First-principles data

formula, space group, system, theory, result
In2NS, "R-3m, No. 166", "neutral S-on-N antisite defect, periodic cell with 28 atoms", DFT (PBEsol), DOS near E_F (about ±0.4 eV) 0.257 states/eV per atom
TiV3Co4Si4, "Pm, No. 6", -, DFT (PBEsol), mean bond length at the Co site for 4-fold coordination 2.249 Å